formula  symmetry  case  theory  result  experimental value
Cd2GeSiO6  R3  +0.8% strain applied along the [0001] axis  r2SCAN  lowest zone-center optical phonon frequency (negative if imaginary) 115.7 cm^-1; ε∞ (isotropic average) 4.003; directionally averaged long-wavelength refractive index 2.001; optical anisotropy Δn (ne − no) 0.060  -
RhAuPb4  I422  -  PET-OMat-S (machine-learned potential)  lowest zone-center optical phonon frequency (negative if imaginary) 33.42 cm^-1  -
HfSe2  P42/nmc  -  PBEsol  lowest zone-center optical phonon frequency (negative if imaginary) -40.20 cm^-1  -
SrAg2Si2  I4/mmm  biaxially strained by -2% in the (001) plane  PET-OMAD-S (machine-learned potential)  lowest zone-center optical phonon frequency (negative if imaginary) 99.66 cm^-1  -
KZnLaH6  P3m1  -  PBEsol  lowest zone-center optical phonon frequency (negative if imaginary) 116.8 cm^-1; ε∞ (isotropic average) 6.945  -
h-MgO  P63/mmc  -0.8% biaxial strain in the (11-20) plane  PBE  lowest zone-center optical phonon frequency (negative if imaginary) 287.6 cm^-1; ε∞ (isotropic average) 2.969; directionally averaged long-wavelength refractive index 1.723  unstrained MgO (Fm-3m): refractive index = 1.71 (at about 1-5 um); unstrained MgO (rocksalt, Fm-3m): electronic permittivity = 2.94
LuAl3O6  R3  -  SevenNet-l3i5 (machine-learned potential)  lowest zone-center optical phonon frequency (negative if imaginary) 158.8 cm^-1  -
Ba2AgAuBi2  P-6m2  -1% strain applied along the [0001] axis  PET-OMat-S (machine-learned potential)  lowest zone-center optical phonon frequency (negative if imaginary) 17.70 cm^-1  -
ordered In0.5Ga0.5Sb  P3m1  -3% strain applied along the [11-20] axis  PBE  lowest zone-center optical phonon frequency (negative if imaginary) 32.19 cm^-1  -
Hf2Ti6CN3  C2/m  -  PET-MAD-S 1.6 (machine-learned potential)  lowest zone-center optical phonon frequency (negative if imaginary) 55.24 cm^-1  -
Ga2NP  P3m1  lattice parameters set to Al2NP values  PET-OMat-S (machine-learned potential)  lowest zone-center optical phonon frequency (negative if imaginary) 85.92 cm^-1  -
CaFe2ZrO6  R32  -  rigid-ion Morse (force field)  lowest zone-center optical phonon frequency (negative if imaginary) -242.0 cm^-1  -